Formula	Symmetry	Case	Functional	Remark	Result
YMnB4	Pbam	-	DFT-r2SCAN	-	largest atomic magnetic moment 2.22 μ_B; J_s 0.00 T; magnitude of the spin polarisation P at the Fermi energy 0.0 %; lowest energy among non-FM spin configurations, referenced to FM -18 meV per magnetic atom
orthorhombic AlGd2Si2	Immm	-	DFT-r2SCAN	the magnetic order is undecided	magnetic moment per atom 2.9 μ_B/atom
CaSe·2H2O	P4mm	compare: mixture	PBE against the same mixture	-	PBE decomposition energy E_d (compound minus competing-phase mixture) 62 meV/atom
HgTaS2	P-6m2	-	r²SCAN+rVV10	-	D_calc 8.65 g/cm^3; energy relative to the most stable decomposition products 26 meV/atom; cohesive energy of the solid 4.71 eV per atom; electronic DOS g(E_F) 0.57 per eV per atom